## ZrGaAl<sub>2</sub> in I4/mmm, #139, point defect Al<sub>Zr</sub><sup>0</sup>, 36-atom cell, from the pure elements
PET-OMAD-S (machine-learned potential) results
E<sub>form</sub>: 2.74 eV

## HfPdCu in P4/nmm, #129, point defect Pd<sub>Hf</sub><sup>0</sup>, 24-atom cell, from the pure elements
r2SCAN+D3(BJ)-ATM results
remark: doubtful: it includes the strain energy of another functional's geometry
E<sub>form</sub>: 1.89 eV